First-principles data

| Compound | Space group | Method | Result |
|---|---|---|---|
| NH4NiPO4·H2O | Pmn21 | r2SCAN+U+rVV10 | average Bader volume per N atom 16.4 Å3; average Bader volume per H atom 2.2 Å3; average Bader volume per Ni atom 8.9 Å3; average Bader volume per P atom 2.8 Å3; average Bader volume per O atom 14.5 Å3 |
| C11H9Cl2N3O5 | P-1 | r2SCAN+rVV10 | average Bader volume per C atom 8.6 Å3; average Bader volume per H atom 5.7 Å3; average Bader volume per O atom 15.4 Å3; average Bader volume per N atom 9.1 Å3; average Bader volume per Cl atom 29.4 Å3 |